When Rh5Ge2Si [Pbam] is calculated with HSE (remark: doubtful: it includes the strain energy of another functional's geometry), the energy of formation is -0.8 eV per atom. When Ti incorporated on the Cu sublattice in AuCu I (1 in 16) is calculated with r²SCAN, the substitution energy is -0.8 eV.